r2SCAN+rVV10 predicts that t-phase HfO2 (P42/nmc) with 6.25% Ho (cation-site basis) and 1.56% compensating O vacancies (O-site basis) (unstressed, disorder represented by a single Hf30Ho2O63 quasirandom cell) has a calculated density of 10.494 g/cm^3 and an effective polar phonon wavenumber of 169 cm-1. rev-vdW-DF2 gives solid Os(C8H10O)(acac)2 (C8H10O has SMILES C1=CC2CC=CC(C1)O2) (molecular crystal, space group P-1, 2 formula units per primitive cell, hypothetical packing copied from the Ru analogue) a calculated density of 2.047 g/cm^3 and a Γ-point frequency of the lowest optical branch of 21 cm-1. GGA-PBEsol predicts that random substitution of rhodium by tantalum in rhodium metal in Fm-3m (concentration of 12.0 per 100 host sites) has a theoretical density of 13.4 g/cm^3 and a volumetric strain with respect to the ideal crystal with an equal number of sites (error bar of at least 0.5 percentage points) of 3.2 %.